amorphous InGaZnO4 surface with 6.9 OH groups per square nanometer, reaction O-H* + AlMe2(OiPr) → O-AlMe(OiPr)* + CH4 (first ligand exchange), periodic cell with a 1.16 nm² cross section
functional: rev-vdW-DF2//r²SCAN+rVV10
remark: not checked against measurements; includes a rearrangement of the surface; one patch of a glass that a learned potential made
E(pre-reaction complex) − E(surface) − E(gas-phase reactant): -2.66 eV

the first transition state in the aqueous cleavage of the Si-N bond of Si(OH)3-NHSi(CH3)3 (a cluster model of SiCN) by water, 3 further explicit waters, in pure water, associative path; at this point: Si-O forms and 2 H transfers
functional: ωB97M-V/SMD//B3LYP-D4
Si–N(leaving group) Wiberg bond index: 0.51
IAO atomic charge at the Si centre: 1.86 e
IAO atomic charge on the departing N atom: -0.92 e
WBI(Si–O, forming): 0.24

Y–Ga co-doped polar o-phase Hf0.5Zr0.5O2 (Pca2_1) with Y on 3.12% and Ga on 3.12% of cation sites, compensated by vacancies on 1.56% of O sites, stress-free, Hf15Zr15YGaO63 SQS supercell, one configuration
functional: r²SCAN+rVV10
remark: not checked against measurements
B_VRH: 214 GPa
GH: 102 GPa

gallium(III) phosphide, antimony at the gallium position, neutral charge state
functional: r²SCAN
remark: its structure depends on the supercell's size
d(Sb–P) to the closest P atom: 2.61 Å
Sb–P stretching force constant for the nearest P atom: 6.5 eV/Å²
Sb–P distance (2nd to 4th nearest P atoms): 2.65 Å
k_stretch(Sb–P) for the 2nd–4th closest P atoms to Sb: 4.1 eV/Å²

a-InGaZnO (In:Ga:Zn = 2:1:3) with one O atom replaced by F, in place of an O atom that had two Zn neighbors at 1.88 and 1.92 Å and one In neighbor at 2.04 Å
functional: HSE06 (relaxed in HSE06)
remark: a learned potential made the glass; not checked against measurements; one site in one model
energy of the oxygen vacancy filling reaction with half a molecule of F2 (defect charge 0 unfilled and +1 filled, Fermi level at the conduction band minimum, negative if favoured): -4.12 eV
energy of the oxygen vacancy filling reaction with half a molecule of F2 (defect charge +2 unfilled and +1 filled, Fermi level at the conduction band minimum, negative if favoured): -4.41 eV

HF adsorbed on low-cristobalite SiO2(101) with a surface NH2 density of 4.9 nm⁻², molecularly adsorbed at 0.61 per nm²
functional: HSE06-D3//r²SCAN+rVV10
remark: not checked against measurements; the surface is metastable, as it has a lower form
E_ads (negative for stable adsorption): -0.67 eV

P + Fe system (two neutral atoms in free space), lowest electronic state obtained, classical binary collision, repulsive part of the potential only, energy in the centre-of-mass frame
functional: scalar-relativistic MP2
remark: not checked against measurements; far from CCSD(T), as second order isn't enough
momentum transfer cross-section σmt at a collision energy of 100 eV: 2.82 Å²
momentum transfer cross-section σmt at a collision energy of 300 eV: 1.76 Å²
momentum transfer cross-section σmt at a collision energy of 1000 eV: 0.875 Å²
momentum transfer cross-section σmt at a collision energy of 3000 eV: 0.403 Å²

gaseous SiMe2Cl2, name: dichlorodimethylsilane
functional: ωB97X-D3(BJ)
energy of zero-point vibrations: 2.127 eV

gaseous HfClBr3, name: tribromochlorohafnium
functional: ωB97X-D3(BJ)
distance between the hafnium and chlorine atoms: 2.310 Å
Hf–Br distance (center to ligand): 2.457 Å
bromine–hafnium–bromine angle: 110 deg
Br–Hf–Cl angle: 109 deg

activated complex of the gas-phase reaction in which SiH2Cl2 silylates TiI4 to yield Ti(SiHCl2)I3 and HI, on the singlet potential energy surface
functional: ωB97X-D3(BJ)
d(Ti–I) of the breaking bond: 2.93 Å
MBO of the breaking Ti–I bond: 0.52
d(H–Si) of the breaking bond: 2.25 Å
MBO of the breaking H–Si bond: 0.05
bond-forming Ti···Si distance: 2.59 Å
Mayer bond order (MBO) of the Ti–Si bond being formed: 0.82

H on O's site in a stack of monoclinic HfO2(010) between TiN(001) electrodes, 9.9 Å from the electrode's outer plane at interface 1, in the monoclinic HfO2, at a site bonded to 3 Hf, 9.4×10¹³ per cm²
functional: HSE
remark: one site in one model; not checked against measurements
defect formation energy at the electrode Fermi level, referenced to H2 and O2 molecules: 5.72 eV

LaGaO3 with the perovskite structure, stress-free Pnma structure
functional: r²SCAN+rVV10
remark: not checked against measurements
effective CN of Ga atoms: 6
maximum deviation of gallium from its ideal crystallographic position: 0.00 Å
maximum deviation of oxygen from its ideal crystallographic position: 0.39 Å

O_i in a-In-Ga-Zn-O (In:Ga:Zn = 4:2:3), at a site where it rests at charge 0 as a peroxide ion, with O bonded to Zn at 1.91 Å, Zn at 2.05 Å, and O bonded to In at 2.13 Å, In at 2.28 Å, In at 2.52 Å
functional: r²SCAN
remark: a learned potential made the glass; not checked against measurements, and a related check on crystals missed; a single hole may be bound too weakly; one site in one model
trap depth Ec − Et (0/-1): -0.22 eV
trap depth Ec − Et (-1/-2): 0.78 eV
trap level Et − Ev (0/-1): 1.25 eV
trap level Et − Ev (-1/-2): 0.25 eV

Hf0.5Zr0.5O2 with the monoclinic P21/c structure and dual cation substitution by Y (9.38%) and P (9.38%), stress-free, Hf13Zr13Y3P3O64 SQS supercell, one configuration
functional: r²SCAN+rVV10
remark: a more distorted form of the stress-free monoclinic phase is lower
tr(ε^S)/3 (static, relative): 18.6
smallest principal value of εr^S (static): 16.5
second-largest principal static permittivity at constant strain: 17.7
highest principal component of the static clamped-strain permittivity: 21.6

beta-silicon nitride, gold at the silicon position, charge -1, atom: N with 2 Si at 1.67 to 1.69 Å and 1 Au at 1.97 Å, 2.0 Å from the defect
functional: PBEsol ΔSCF on r²SCAN geometries
remark: such values missed their lab check; the ground state's spin is unsure; less sure, as charge may have moved towards the hole
N 1s BE shift referenced to the same crystallographic site in the pristine host: -1.10 eV
N 1s XPS chemical shift vs. the mean of all nitrogen sites in the defect-free crystal: -1.38 eV

monoclinic HfO2 (P21/c), Y on Hf's site
functional: r²SCAN with HSE06 band edges + a polaron self-interaction correction
remark: a charge may not be stable; less sure for a partly filled d or f shell; the host's gap may be too narrow; the carriers probably lie mostly on the host's atoms; this method missed its lab check
trap level Et − Ev (0/-1): 0.75 eV
trap depth Ec − Et (0/-1): 4.93 eV

gas-phase dissociative ionization e⁻ + MgMeCl → MgMe⁺ + Cl + 2 e⁻
functional: ωB97M-V//ωB97X-D3(BJ)
remark: not checked against measurements
thermochemical threshold Eth(0 K): 11.50 eV

the gas-phase dissociative ionization e⁻ + BH(OiPr) → BH⁺ + OiPr + 2 e⁻
functional: ωB97M-V//ωB97X-D3(BJ)
remark: not checked against measurements
thermochemical threshold Eth(0 K): 14.83 eV

aqueous cleavage of the Ga-O bond of Ga(OH)2(H2O)-OIn(OH)2(H2O) (a cluster model of an oxide of In, Ga, Zn or Sn, such as IGZO or ITO) by HF2⁻, microsolvated by 3 extra waters, 1 mol/L etchant, metal binds the entering ligand first
functional: r²SCAN-D4/SMD//B3LYP-D4
remark: this method missed its lab check; no saddle was found, so a constrained structure stands in for it; includes the metal's uptake of water; the metal may hold too few waters; forms with a further bridge, which can be much lower, were left out
G(TS3, Ga-O breaking) − ΣG(isolated reactants) at 25 °C: -43.2 kJ mol⁻¹

cleavage of the OsO–Cl bond in gas-phase OsOCl
functional: ωB97M-V//ωB97X-D3(BJ)
remark: not checked against measurements; a ground state's spin is unsure; spin-contaminated; lacks the spin-orbit correction
bond dissociation energy at 0 K: 4.49 eV

polar Pca2₁ phase of Hf0.5Zr0.5O2 with 6.25 cat.% Gd and compensating vacancies on 1.56% of O sites, Hf15Zr15Gd2O63 SQS (one configuration), (111) film strained biaxially by 0%, collective polarization reversal, o-t-o path
functional: r²SCAN
remark: not checked against measurements
polarization reversal barrier: 51.6 meV per formula unit
ΔE between final and initial polarization states, E_final − E_initial, with dopants kept on their original sites: 21.6 meV per formula unit
Psp (half the switching charge along c): 47.0 μC/cm²

ZrCl4 adsorbed on the amorphous Al2O3 surface carrying 7.2 OH per square nanometre, molecularly adsorbed at 0.90 per nm²
functional: RPA@PBEsol//r²SCAN+rVV10
remark: not checked against measurements; one small patch, and a learned potential made the glass; the surface is metastable, as it has a lower form; a bond of the surface opens
E_ads (negative for stable adsorption): -2.27 eV

(2×1)-reconstructed Si(100) surface with each dimer atom capped by one Cl, surface Si atom (bonded to Cl and 2 Si, and to Cl of the adsorbate; 1.6 Å below the adsorbate-free surface's top heavy atom) beside reacted Cl2 (split into 2 × Cl (on Si)), adsorption density 0.85 nm⁻²
functional: HSE06 ΔSCF on r²SCAN+rVV10 geometries
remark: other products may be lower
Si 2p3/2 XPS binding energy referred to the vacuum level of the surface before adsorption and calibrated to a single measured peak: 107.18 eV
silicon 2p3/2 core-electron binding energy shift (ΔCEBE) from the same level in the substrate: 2.11 eV

an interstitial O at the 180° domain wall on (010) in polar orthorhombic (Pca21) Hf0.5Zr0.5O2, with the tetragonal pattern kept and the polar layers in register, cations ordered in planes that alternate along c, charge -2, defect at (0, 0, 0.5) of the non-polar parent's cell, one defect per 53 Å² of wall
functional: r²SCAN on r²SCAN+rVV10 geometries
remark: not checked against measurements; the defect partly reverses its neighbours; the defect changes its form as the wall passes; a layer can be half reversed, so the wall's places are only nominal; the extra O can hold its layer partly reversed; the wall slides freely from some places; the wall is held partway through a step, so it depends on the defects' spacing; uncorrected for its images' field, which can attract the wall
binding energy of the defect to the domain wall, positive for attraction: 0.141 eV

zinc-blende boron nitride, chlorine at the nitrogen position, q = +2, no scattering by free electrons or holes
functional: PBEsol (partly with r²SCAN force constants) + T-matrix and Boltzmann transport
remark: the same calculation in r2SCAN missed its lab check on dopants that give free carriers; the defect's scattering is probably a little low; from a small supercell, whose images affect the defect strongly
kL (300 K, defect conc. 1e17 cm⁻³): 867 W m-1 K-1
lattice thermal conductivity (LTC) with 1 × 10^18 defects/cm^3 at T = 300 K: 851 W m-1 K-1
kL (300 K, defect conc. 1e19 cm⁻³): 745 W m-1 K-1
phonon thermal conductivity at 300 K and a defect density of 1 × 10²⁰ cm⁻³: 452 W m-1 K-1
phonon thermal conductivity at 300 K and a defect density of 1 × 10²¹ cm⁻³: 194 W m-1 K-1

the gas-phase dissociation C2F5COF → C2F5 + FCO, parent molecule: pentafluoropropionyl fluoride
functional: ωB97M-V//ωB97X-D3(BJ)
remark: not checked against measurements
bond dissociation energy at 0 K: 3.74 eV

elementary step CH3C(CH2)O* + * → CH3CO* + CH2* on Mo(110)
functional: harmonic transition-state theory on rev-vdW-DF2
remark: this method missed its lab check on barriers
log10 of the forward rate constant in s⁻¹ at 200 °C: 6.4
log10 of the forward rate constant in s⁻¹ at 300 °C: 7.6
log10 of the forward rate constant in s⁻¹ at 400 °C: 8.4
base-10 logarithm of the per-site reverse rate constant in s⁻¹ at 300 °C and unit coverages: 3.5

the aqueous cleavage of the Si-N bond of Si(NHSiH3)2(NH2)-NHSiH3 (a cluster model of silicon nitride) by acid hydrolysis with H3O⁺, 3 further explicit waters, etchant at 1 mol/L, associative path
functional: LC-ωPBE-D3(BJ)/SMD//B3LYP-D4
remark: this method missed its lab check
Gibbs free energy of the product complex relative to the separated reactants at 25 °C: -55.8 kJ mol⁻¹

O_i in a-In-Ga-Zn-O (In:Ga:Zn = 3:2:1), charge 0, as a peroxide ion, with O bonded to In at 2.35 Å, In at 2.38 Å, In at 2.44 Å, and O bonded to In at 2.13 Å, In at 2.17 Å, In at 2.43 Å
functional: r²SCAN
remark: a learned potential made the glass
bond length d(O-O): 1.492 Å
highest harmonic LVM wavenumber of the defect in a rigid host: 823 cm-1
avg. Bader charge per atom of that O: -0.72 e

gas-phase reaction MoF2Cl3 → MoFCl3 + F
functional: a collision-limit estimate on r²SCAN-D4//PBE0-D3(BJ)
remark: not checked against measurements
log10 k∞ (s⁻¹), upper bound, 200 °C: -23.4
log10 k∞ (s⁻¹), upper bound, 300 °C: -16.3
log10 k∞ (s⁻¹), upper bound, 400 °C: -11.4

Si3H8* dissociation to SiH3SiHSiH3* + H* over Cl-precovered (10.3 nm⁻²), Si-terminated C54-TiSi2(111), simulation cell of 1.36 nm² in the surface plane
functional: harmonic transition-state theory on r²SCAN+rVV10//rev-vdW-DF2
remark: the same calculation in rev-vdW-DF2 missed its lab check on clean surfaces' barriers; the layer has a lower arrangement that the search missed; the surface itself rearranges; counts from the reactant's rearranged layer; the top may be too high, as its layer is in a higher form than the reactant's; may include a further rebuilding of the surface
base-10 logarithm of the reaction probability per incident gas molecule at 300 °C, if not blocked by the layer: -21.3

the first transition state in the aqueous oxidation of the Si-Si bond of Si(OH)3-SiH3 (a cluster model of silicon) by HO2⁻, 3 further explicit waters, etchant at 1 mol/L, multistep oxidation; at this point: Si-O forms
functional: ωB97M-V/SMD//B3LYP-D4
Wiberg bond index of the Si–Si bond to the leaving group: 0.87
IAO atomic charge at the Si centre: 1.53 e
IAO atomic charge on the departing Si atom: 0.25 e
WBI(Si–O, forming): 0.24